Simulation summary

At the r2SCAN meta-GGA level, tetragonal YLa₂Sb₂ in P4/mbm shows a maximum on-site magnetic moment of 0.13 μB, a μ0M of 0.06 T, an absolute value of the spin polarization at EF of 58 % and a min(E_non-FM) − EFM of 6 meV per magnetic atom. According to r2SCAN meta-GGA, monoclinic Zn₁₁NiLa in C2/m has a plasma energy ħω_p (r2SCAN) of 4.67 eV, a ρ(300 K) for 8 nm × 8 nm wire from r2SCAN of 28.1 micro-ohm cm, an electron-phonon resistivity at 77 K in the Ziman approximation of 4.66 micro-ohm cm, a r2SCAN Drude scattering time τ at 300 K of 9.1 fs, a r2SCAN phonon-limited TCR at 300 K of 0.350 % per K and a ratio of the largest to the smallest principal resistivity calculated with r2SCAN of 1.71. At the r2SCAN meta-GGA level, orthorhombic Pt₂Er₃Si₃ in Cmcm (remark: 4f levels left out) shows a theoretical band gap of 0.00 eV. At the HSE06 hybrid DFT level, β-Li₃PO₄ shows a magnetization M of 0.00 μB per atom.